* Co3Ti2Si (space group P63/mmc): DFT (PBEsol) shear elastic modulus 98 GPa, modulus of elasticity 257 GPa
* CoGe2 (space group Cmce): r2SCAN meta-GGA shear elastic modulus 77 GPa, modulus of elasticity 197 GPa
* Al6ZnOs4Si (space group P21): r2SCAN meta-GGA shear elastic modulus 123 GPa, modulus of elasticity 309 GPa
* Co3YB2 (space group P6/mmm): r2SCAN meta-GGA shear elastic modulus 139 GPa, modulus of elasticity 341 GPa
* Pt3Ni4CoW4 (space group Pmm2): r2SCAN meta-GGA shear elastic modulus 119 GPa, modulus of elasticity 312 GPa
* AlNi5Te2 (space group I4/mmm): DFT (PBEsol) shear elastic modulus 43 GPa, modulus of elasticity 109 GPa
* Sn2InRh2Sb (space group Fmm2): r2SCAN meta-GGA shear elastic modulus 53 GPa, modulus of elasticity 140 GPa
* Ru3Ti (space group Pm-3m): r2SCAN meta-GGA shear elastic modulus 104 GPa, modulus of elasticity 276 GPa
* Ga2MoTiGe2 (space group F222): r2SCAN meta-GGA shear elastic modulus 96 GPa, modulus of elasticity 235 GPa
* Cs2Sb3As3Te (space group P-1): r2SCAN+rVV10 shear elastic modulus 4 GPa, modulus of elasticity 12 GPa
* Al7BN8 (space group Cm): r2SCAN meta-GGA shear elastic modulus 139 GPa, modulus of elasticity 344 GPa
* Ta21Se4S3 (space group C2/m): r2SCAN meta-GGA shear elastic modulus 63 GPa, modulus of elasticity 161 GPa
* TiP2 (space group I4/mcm): r2SCAN meta-GGA shear elastic modulus 89 GPa, modulus of elasticity 219 GPa
* Ag2Ti3B4 (space group P-3m1): r2SCAN meta-GGA shear elastic modulus 105 GPa, modulus of elasticity 260 GPa
* Bi2SbTe3 (space group P-3m1): r2SCAN+rVV10 shear elastic modulus 20 GPa, modulus of elasticity 50 GPa
* alpha-V2CuO6: r2SCAN+U+rVV10 shear elastic modulus 50 GPa, modulus of elasticity 129 GPa
* Zr2HfSc6 (space group Amm2): DFT (PBEsol) shear elastic modulus 40 GPa, modulus of elasticity 101 GPa
* NiFeP6 (space group Pn-3): r2SCAN meta-GGA shear elastic modulus 122 GPa, modulus of elasticity 288 GPa
* CrCs2O4 (space group Pnma): r2SCAN+U shear elastic modulus 12 GPa, modulus of elasticity 31 GPa
* La3In5O12 (space group Ia-3d): r2SCAN meta-GGA shear elastic modulus 53 GPa, modulus of elasticity 141 GPa
* CuLi2N (space group P-3m1): r2SCAN meta-GGA shear elastic modulus 47 GPa, modulus of elasticity 119 GPa
* TiSb2O8H2 (space group C2/m): r2SCAN+rVV10 shear elastic modulus 61 GPa, modulus of elasticity 153 GPa
* SiAs2Te4 (space group P42/m): r2SCAN+rVV10 shear elastic modulus 5 GPa, modulus of elasticity 13 GPa
* Co2Tb3Ge3 (space group Cmcm): r2SCAN meta-GGA shear elastic modulus 64 GPa, modulus of elasticity 158 GPa